amorphous InGaZnO4 cooled from the melt at 270 K/ps, O atom (bonded to 1 In, 1 Ga and 1 Zn; 3.12 Å from the defect) at interstitial H (charge +1; as a hydroxyl; nearest metals Ga at 2.4 Å, Zn at 2.4 Å, Zn at 2.6 Å, Zn at 2.9 Å and Zn at 3.2 Å) / LAK on r2SCAN geometries (remark: such values missed their lab check; a learned potential made the glass) / ¹⁷O quadrupole coupling C_Q (eQV_zz/h) -4.96 MHz